Calculated properties

PBEsol predicts that GaAl3O6 in R3 (+3% uniaxial strain along [0001]) has a lattice constant a of 4.808 Å, a lattice constant c of 13.52 Å, a density of 4.539 g/cm³, a mean distance to the nearest neighbour of 1.882 Å, a shortest distance from Ga to its first shell of neighbours of 1.919 Å and a longest distance from Ga to its first shell of neighbours of 2.106 Å. PBEsol predicts that Mn2Fe2PtNi3 in Amm2 (-0.5% uniaxial strain along [100]) has a lattice constant a of 2.616 Å, a lattice constant b of 14.01 Å, a lattice constant c of 5.150 Å, a density of 10.43 g/cm³, a mean distance to the nearest neighbour of 2.495 Å and a shortest distance from Mn to its first shell of neighbours of 2.485 Å. PBEsol gives HfMoN2 in P4/mmm a lattice constant a of 3.103 Å, a lattice constant c of 4.410 Å, a density of 11.83 g/cm³ and a mean distance to the nearest neighbour of 2.194 Å. PBE predicts that CaSrSTe in R3m, rhombohedral (-2% uniaxial strain along [0001]) has a lattice constant a of 4.410 Å, a lattice constant c of 21.28 Å, a density of 3.993 g/cm³, a mean distance to the nearest neighbour of 3.032 Å, a shortest distance from S to its first shell of neighbours of 2.971 Å and a longest distance from S to its first shell of neighbours of 3.045 Å. PBEsol predicts that Al5ScN6 in C2/m, monoclinic (-2% uniaxial strain along [010]) has a lattice constant a of 5.084 Å, a lattice constant b of 8.598 Å, a lattice constant c of 5.080 Å, a density of 4.197 g/cm³, a mean distance to the nearest neighbour of 1.999 Å and a shortest distance from Sc to its first shell of neighbours of 2.120 Å. PBE predicts that nickeline (nickel monoarsenide) in P6_3/mmc, hexagonal (-0.8% biaxial strain in the (0001) plane) has a lattice constant a of 3.618 Å, a lattice constant c of 5.085 Å, a density of 7.697 g/cm³, a mean distance to the nearest neighbour of 2.445 Å, a shortest distance from Ni to its first shell of neighbours of 2.445 Å and a longest distance from Ni to its first shell of neighbours of 2.543 Å. In experiments on unstrained NiAs (B8_1, P63/mmc), a = 3.619, c = 5.044 Å. In experiments on unstrained NiAs (niccolite, P63/mmc), the density is 7.776 g/cm³ (X-ray density). PBE predicts that Mo3FeN4 in P2/m (+3% uniaxial strain along [010]) has a lattice constant a of 4.898 Å, a lattice constant b of 2.930 Å, a lattice constant c of 5.552 Å, a density of 8.333 g/cm³, a mean distance to the nearest neighbour of 2.127 Å and a shortest distance from N to its first shell of neighbours of 2.115 Å. r2SCAN predicts that ordered Ta0.4Nb0.6N in C2/m, monoclinic (at 12 GPa) has a lattice constant a of 10.31 Å, a lattice constant b of 3.034 Å, a lattice constant c of 7.573 Å, a density of 11.35 g/cm³, a mean distance to the nearest neighbour of 2.135 Å and a shortest distance from N to its first shell of neighbours of 2.061 Å. PBEsol gives In3NPSb in P3m1 a lattice constant a of 4.034 Å, a lattice constant c of 10.41 Å, a density of 5.787 g/cm³ and a mean distance to the nearest neighbour of 2.398 Å. PBEsol gives ordered Ge0.75Si0.25 in C2/m, monoclinic a lattice constant a of 14.71 Å, a lattice constant b of 3.950 Å, a lattice constant c of 6.834 Å, a density of 4.643 g/cm³, a mean distance to the nearest neighbour of 2.406 Å and a β of the conventional cell of 117.6 °. PBEsol gives AlGaPAs in R3m, rhombohedral (-1% biaxial strain in the (11-20) plane) a lattice constant a of 3.910 Å, a lattice constant c of 19.08 Å, a density of 3.962 g/cm³, a mean distance to the nearest neighbour of 2.370 Å, a shortest distance from Ga to its first shell of neighbours of 2.348 Å and a longest distance from Ga to its first shell of neighbours of 2.422 Å. PBE gives Zr3Si5C8 in P3m1, trigonal (+2% uniaxial strain along [0001]) a lattice constant a of 3.247 Å, a lattice constant c of 22.47 Å, a density of 4.130 g/cm³, a mean distance to the nearest neighbour of 1.972 Å, a shortest distance from C to its first shell of neighbours of 1.890 Å and a longest distance from C to its first shell of neighbours of 2.123 Å.